Simulation summary

| Formula | Space group | System | Theory | Work function [eV] | observed |
|---|---|---|---|---|---|
| tetragonal AuMn (211) | P4/mmm | - | r2SCAN | 4.18 | - |
| tetragonal Al₂Pd₃ (105) | I4/mmm | - | r2SCAN | 4.81 | - |
| hexagonal Zr₂₇PTe₂₆ (112̄0) | P6̄m2 | - | r2SCAN | 3.70 | - |
| cubic SnPtZr₆ (221) | Pm3̄ | - | r2SCAN | 3.44 | - |
| orthorhombic Ti₃S (010) | Cmcm | - | r2SCAN | 3.86 | - |
| Nd2InTe | Cmcm | (010) surface | r2SCAN+rVV10 | 3.50 | - |
| rhombohedral Zr₄BN₃ (011̄8) | R3̄m | - | r2SCAN | 2.93 | - |
| orthorhombic CuPSe (100) | Pnma | - | r2SCAN | 4.56 | - |
| tetragonal In₃Pd₁₂Ta (101) | I4/mmm | - | r2SCAN | 4.43 | - |
| tetragonal ZnCo₂Zr₂ (310) | P4/mbm | - | r2SCAN | 3.91 | - |
| monoclinic Pt₃Nb (001) | P2₁/m | - | r2SCAN | 5.03 | - |
| tetragonal Ta₃Si₄ (107) | I4/mmm | - | r2SCAN | 4.63 | - |
| Sc5Ge4 | Pnma | (010) surface | PBEsol | 4.80 | - |
| rhombohedral ZnCu₃Li₂ (011̄2) | R3̄m | - | r2SCAN | 3.82 | - |
| orthorhombic NbTe₃ (010) | Cmcm | - | r2SCAN+rVV10 | 5.01 | - |
| tetragonal Al₅AgSc (112) | P4/mmm | - | r2SCAN | 4.45 | - |
| orthorhombic Sn₂La (151) | Cmmm | - | r2SCAN+rVV10 | 3.35 | - |
| HfNb2Re | Immm | (013) surface | r2SCAN | 3.73 | - |
| tetragonal PrLi₂Ge₂ (110) | I4/mmm | - | r2SCAN | 3.58 | - |
| orthorhombic Pd₆Si (310) | Cmcm | - | r2SCAN | 4.96 | - |
| TaNb2Be9 | R-3m | (11-26) surface | r2SCAN | 4.35 | - |
| fcc Pd (211) | - | - | r2SCAN | 4.96 | Pd (Fm-3m): work function = 5.12 eV (given as minus the chemical potential of the bulk metal) |
| rhombohedral Al₂CoFe₄ (011̄8) | R3̄m | - | r2SCAN | 4.23 | - |
| monoclinic Co₃Se₄ (201̄) | - | - | r2SCAN | 5.26 | - |